DFT results

At the DFT-HSE06 level, ordered Ba$_{0.5}$Sr$_{0.5}$PtPb$_3$ (#38) shows a formation energy of -0.51 eV/atom.